According to rev-vdW-DF2, an ordered monolayer of the carboxylic acid C11H5F17O2 (R-COOH → RCOO* + ½ H2, R = 1H,1H,2H,2H-perfluorodecyl) on bare Cu(100) substrate (3.16 molecules per nm², 1 per cell) has a number of gauche bonds in the tails of 1 per cell, a mean number of bonds to the surface of 3 per molecule and a mean bond length from the molecule's O to the surface's Cu of 2.08 Å.

According to rev-vdW-DF2, an ordered monolayer of the aminosilane C14H16F17NSi (O-H* + R-SiMe2(NMe2) → O-SiMe2R* + HNMe2, R = 1H,1H,2H,2H-perfluorodecyl) on (0001)-oriented α-Al2O3 with a hydroxylated surface (15.3 bridging OH sites/nm²) (2.04 molecules per nm², 2 per cell) has a number of gauche bonds in the tails of 0 per cell, a mean number of bonds to the surface of 1 per molecule and a mean bond length from the molecule's Si to the surface's O of 1.67 Å.

At the rev-vdW-DF2 level, an ordered monolayer of the thiol C18H38S (R-SH → RS* + H*, R = octadecyl, H* on a surface anion) on bare rutile TiO2(110) (2.61 molecules per nm², 1 per cell) (remark: sensitive to the slab's thickness) shows a number of gauche bonds in the tails of 0 per cell, a mean number of bonds to the surface of 1 per molecule and a bond length from the molecule's S to the surface's Ti of 2.41 Å.

At the rev-vdW-DF2 level, an ordered monolayer of the thiol C8H18S (R-SH → RS* + ½ H2, R = octyl) on bare Mo(110) substrate (4.09 molecules per nm², 2 per cell) shows a number of gauche bonds in the tails of 0 per cell, a mean number of bonds to the surface of 3.5 per molecule and a mean bond length from the molecule's S to the surface's Mo of 2.52 Å.

At the rev-vdW-DF2 level, an ordered monolayer of the thiol C11H24S (R-SH → RS* + ½ H2, R = undecyl) on bare Ru(0001) substrate (5.29 molecules per nm², 1 per cell) shows a number of gauche bonds in the tails of 0 per cell, a mean number of bonds to the surface of 3 per molecule and a mean bond length from the molecule's S to the surface's Ru of 2.34 Å.

According to rev-vdW-DF2, an ordered monolayer of the amine C18H39N (R-NH2 → RNH2*, R = octadecyl) on bare W(110) (4.72 molecules per nm², 1 per cell) has a number of gauche bonds in the tails of 0 per cell, a mean number of bonds to the surface of 1 per molecule and a bond length from the molecule's N to the surface's W of 2.33 Å.

According to rev-vdW-DF2, an ordered monolayer of the phosphonic acid C11H23O3P (R-PO(OH)2 → RPO3H* + ½ H2, R = undec-10-enyl) on bare Co(0001) (3.81 molecules per nm², 1 per cell) has a number of gauche bonds in the tails of 0 per cell, a mean number of bonds to the surface of 3 per molecule and a mean bond length from the molecule's O to the surface's Co of 2.12 Å.